Calculated properties

The 84 O atoms in amorphous phase of In-Ga-Zn-O with 1:3:6 cation stoichiometry (pristine, quenched model 5) was studied in r2SCAN with semicore states (remark: such values missed their lab check; a learned potential made the glass), where its absolute oxygen-17 quadrupolar coupling C_Q averaged over all oxygen atoms equals 3.36 MHz, its magnitude of the ¹⁷O quadrupole coupling constant C_Q averaged over the 32 atoms with 3 metal nearest neighbors equals 4.60 MHz and its magnitude of the ¹⁷O quadrupole coupling constant C_Q averaged over the 51 atoms with 4 metal nearest neighbors equals 2.63 MHz.
Within r2SCAN with semicore states, the 102 O atoms in a-Ga-Zn-O (cation ratio Ga:Zn = 5:1) (pristine, quenched model 6) (remark: such values missed their lab check; a learned potential made the glass) is found to have an absolute oxygen-17 quadrupolar coupling C_Q averaged over all oxygen atoms of 5.15 MHz, a magnitude of the ¹⁷O quadrupole coupling constant C_Q averaged over the 93 atoms with 3 metal nearest neighbors of 5.29 MHz and a magnitude of the ¹⁷O quadrupole coupling constant C_Q averaged over the 8 atoms with 4 metal nearest neighbors of 3.32 MHz.
The 96 O atoms in amorphous phase of In-Ga-Zn-O with 1:3:2 cation stoichiometry (pristine, quenched model 8) was studied in r2SCAN with semicore states (remark: such values missed their lab check; a learned potential made the glass), where its absolute oxygen-17 quadrupolar coupling C_Q averaged over all oxygen atoms equals 4.12 MHz, its magnitude of the ¹⁷O quadrupole coupling constant C_Q averaged over the 66 atoms with 3 metal nearest neighbors equals 4.76 MHz and its magnitude of the ¹⁷O quadrupole coupling constant C_Q averaged over the 29 atoms with 4 metal nearest neighbors equals 2.63 MHz.
The 96 O atoms in a-Ga-Zn-O (cation ratio Ga:Zn = 2:1) (pristine, quenched model 6) was studied in r2SCAN with semicore states (remark: such values missed their lab check; a learned potential made the glass), where its absolute oxygen-17 quadrupolar coupling C_Q averaged over all oxygen atoms equals 4.82 MHz, its magnitude of the ¹⁷O quadrupole coupling constant C_Q averaged over the 80 atoms with 3 metal nearest neighbors equals 5.18 MHz and its magnitude of the ¹⁷O quadrupole coupling constant C_Q averaged over the 14 atoms with 4 metal nearest neighbors equals 2.80 MHz.
The 108 O atoms in amorphous Ga₂O₃ (pristine, quenched model 6) was studied in LAK on r2SCAN geometries (remark: such values missed their lab check; a learned potential made the glass), where its absolute oxygen-17 quadrupolar coupling C_Q averaged over all oxygen atoms equals 4.84 MHz, its magnitude of the ¹⁷O quadrupole coupling constant C_Q averaged over the 4 atoms with 2 metal nearest neighbors equals 4.89 MHz, its magnitude of the ¹⁷O quadrupole coupling constant C_Q averaged over the 97 atoms with 3 metal nearest neighbors equals 5.00 MHz and its magnitude of the ¹⁷O quadrupole coupling constant C_Q averaged over the 7 atoms with 4 metal nearest neighbors equals 2.55 MHz.
The 98 O atoms in amorphous phase of In-Ga-Zn-O with 3:1:1 cation stoichiometry (pristine, quenched model 7) was studied in r2SCAN with semicore states (remark: such values missed their lab check; a learned potential made the glass), where its absolute oxygen-17 quadrupolar coupling C_Q averaged over all oxygen atoms equals 3.32 MHz, its magnitude of the ¹⁷O quadrupole coupling constant C_Q averaged over the 35 atoms with 3 metal nearest neighbors equals 4.84 MHz and its magnitude of the ¹⁷O quadrupole coupling constant C_Q averaged over the 62 atoms with 4 metal nearest neighbors equals 2.49 MHz.
Within r2SCAN with semicore states, the 78 O atoms in a-Ga-Zn-O (cation ratio Ga:Zn = 1:5) (pristine, quenched model 5) (remark: such values missed their lab check; a learned potential made the glass) is found to have an absolute oxygen-17 quadrupolar coupling C_Q averaged over all oxygen atoms of 3.09 MHz, a magnitude of the ¹⁷O quadrupole coupling constant C_Q averaged over the 22 atoms with 3 metal nearest neighbors of 4.47 MHz and a magnitude of the ¹⁷O quadrupole coupling constant C_Q averaged over the 54 atoms with 4 metal nearest neighbors of 2.54 MHz.
Within LAK on r2SCAN geometries, amorphous In-Ga-Zn oxide (In:Ga:Zn = 10:1:1) (defect-free) (remark: such values missed their lab check; a learned potential made the glass) is found to have a mean absolute C_Q(¹⁷O), avg. of 7 quenched samples of 2.89 MHz, a lowest per-sample mean magnitude of the ¹⁷O nuclear quadrupole coupling constant C_Q across 7 quenched samples of 2.76 MHz, a ¹⁷O ⟨abs(C_Q)⟩ (max over 7 quenched cells) of 3.09 MHz, a 1σ spread in mean magnitude of C_Q for ¹⁷O between 7 independently quenched samples of 0.11 MHz, a mean size of the quadrupole coupling C_Q of ⁶⁷Zn, mean over 7 quenched samples of 22.0 MHz and a mean size of the quadrupole coupling C_Q of ⁶⁷Zn, lowest of 7 quenched samples of 16.2 MHz.
The 102 O atoms in amorphous phase of In-Ga-Zn-O with 3:2:1 cation stoichiometry (pristine, quenched model 7) was studied in r2SCAN with semicore states (remark: such values missed their lab check; a learned potential made the glass), where its absolute oxygen-17 quadrupolar coupling C_Q averaged over all oxygen atoms equals 3.71 MHz, its magnitude of the ¹⁷O quadrupole coupling constant C_Q averaged over the 51 atoms with 3 metal nearest neighbors equals 4.81 MHz and its magnitude of the ¹⁷O quadrupole coupling constant C_Q averaged over the 51 atoms with 4 metal nearest neighbors equals 2.61 MHz.